Simulation summary

## AsP2S6 (P-31m)
vdW-DF3-opt1 results
volume per atom: 18.9 Å^3/atom

## monoclinic TiSnS3Se (Cm)
r2SCAN+D3(BJ) results
volume per atom: 22.3 Å^3/atom

## double perovskite Sr2InReO6
HSE06 results
volume per atom: 13.1 Å^3/atom

## trigonal MgZn2O3 (P-3m1)
HSE06 results
volume per atom: 9.6 Å^3/atom